Co2RhAl in P4/mmm | HISS | DOS within ~0.2 eV of EF: 0.322 states/eV per atom | spin polarization near EF: -40.37 % | largest local magnetic moment (spin contribution): 2.073 μ_B
hexagonal InLuZn intermetallic in P6̄2m, hexagonal | SevenNet-l3i5 (machine-learned potential) | C44: 21.38 GPa | polycrystalline Poisson's ratio ν (Hill average): 0.374 | longitudinal wave speed cL in a polycrystal: 3.141 km/s | transverse wave speed cT in a polycrystalline solid: 1.407 km/s | Debye temperature from elastic constants: 169.5 K
tetragonal Br2 Cl4 Rb2 Ti1 in I4/mmm, tetragonal, +1.6% isotropic strain within the (001) plane | r²SCAN+rVV10 | energy difference ΔE with respect to the unstrained lattice: 1.003 meV/atom | direction-averaged in-plane stress σip (positive for tension): 0.344 GPa
cubic Pt₇Ag intermetallic in Fm3̄m, cubic | r²SCAN | λ: 0.502 | conduction-electron mean free path at 300 K: 5.732 nm